BaSr3Al8 (space group P3m1) by GGA-PBEsol → bulk modulus 49 GPa
RbOsF6 (space group R-3m) by GGA-PBEsol → energy of formation -2.17 eV per atom
BaCuInSn2 (space group Imm2), on the lattice of BaPtInSn2 by GGA-PBEsol → resistivity at 300 K 25.5 μΩ cm
Mg2Sn2Se3Te (space group Cm) by r2SCAN+SOC → energy of formation -0.78 eV per atom